Calculated properties

Crystal & Space group & System & Functional & Calculated energy gap [eV] \\
\hline
WMnCo$_2$P$_2$ & Pmn2$_1$ & under biaxial strain of +2% in the (100) plane & PBEsol & 0.00 \\